| compound | space group | case | method | remark | result | experiment |
|---|---|---|---|---|---|---|
| cadmium sulphide (CdS) | Cmc2_1 | - | DFT-PBE | - | ρ_calc 4.582 g/cm3; mean NN distance 2.570 Å; cell parameter a 4.204 Å; b lattice parameter 7.281 Å; unit-cell parameter c 6.842 Å; average of the 4 shortest interatomic distances from the Cd site 2.571 Å | CdS (greenockite, P63mc): density 4.9 g/cm³ (298 K) |
| Co3Pd2 | I4/mmm | spins ferromagnetic | DFT-PBE | - | magnetization M 1.2 μB per atom | - |
| Ca2ZrSnO6 | P4/mmm | - | AM05 | - | mean atomic volume 13 Å³ per atom | - |
| ordered PtGe0.5Si0.5 | P2_1/m | - | DFT-PBEsol | - | mean atomic volume 16 Å³ per atom | - |
| baddeleyite-type TaNO | - | - | DFT-r2SCAN | - | distance from tantalum to the closest atom in its first coordination shell 2.012 Å; distance from tantalum to the furthest atom in its first coordination sphere 2.166 Å | - |
| MnNiP | P-62m | - | DFT (LDA) | - | electronic DOS in a window of about ±0.2 eV centered on the Fermi energy 0.665 states/eV per atom; near-E_F spin polarization -61.61 %; max. atomic spin moment m_s 2.214 μ_B | - |
| HgBaBi | P-6m2 | - | PET-MAD-S 1.6 (machine-learned potential) | without LO-TO splitting | highest-frequency Γ mode without LO–TO splitting 93 1/cm | - |
| SiO2 | P6222 | - | DFT-PBE | - | calculated bandgap energy 5.5 eV | SiO2 (quartz, P3121): band gap 9.0 eV (approximate) |
| A-site-ordered perovskite SrCu3Ru4O12 | - | - | DFT-PBE | - | electronic DOS in a window of about ±0.4 eV centered on the Fermi energy 0.723 states/eV per atom; near-E_F spin polarization 0.55 %; max. atomic spin moment m_s 0.545 μ_B | - |
| rock-salt GaN | Fm-3m | - | revPBE | - | calculated minimum direct band gap 2.361 eV | GaN (wurtzite, P63mc): band gap 3.5 eV (300 K) |
| inverse spinel ferroferric oxide | - | -1.6% biaxial strain in the (001) plane | DFT-PBEsol | doubtful | electronic DOS in a window of about ±0.4 eV centered on the Fermi energy 0.453 states/eV per atom | - |
| TaW2 | Fmmm | - | SCAN | - | calculated bandgap energy 0.0 eV | - |